Simulation summary

When BaSi6N8 in Imm2 is calculated with HSE06@PBE, the theoretical E_g is 4.57 eV. We ran r²SCAN+rVV10 on NbWS4 in P-6m2 (+1.5% biaxial strain in the (0001) plane) and found that its N(E) within ~0.2 eV of E_F is 0.426 states/eV per atom. When ZnCdO2 in Pmc21 is calculated with GGA-PBE, the volume is 14.4 Å^3/atom. We ran rev-vdW-DF2 on SnGeSTe in R3m and found that its CBM effective mass is 0.28 m_e. When Ga6P4SbAs in Pm is calculated with GGA-PBEsol, the unit-cell parameter a is 6.841 Å, the b-axis lattice constant is 3.948 Å, the lattice parameter c is 9.667 Å, the theoretical density is 4.699 g/cm³, the nearest-neighbor distance averaged over all atoms is 2.380 Å and the lattice angle β of the conventional cell is 90.04 deg. When Co2FeMn in Imm2 is calculated with PET-OMat-S (machine-learned potential), the volume is 11.6 Å^3/atom. We ran PET-OMat-S (machine-learned potential) on Sn3WSe8 in P-3m1 (remark: doubtful: it includes the strain energy of another functional's geometry) and found that its formation energy per atom is -0.25 eV per atom. When CuPt-ordered InGaAs2 in R3m (+4.5% biaxial strain in the (0001) plane, other dimensions held) is calculated with GGA-PBEsol, the nearest-neighbor distance averaged over all atoms is 2.562 Å, the shortest bond length from As to its first coordination sphere is 2.484 Å and the longest As bond length in the first coordination shell is 2.677 Å.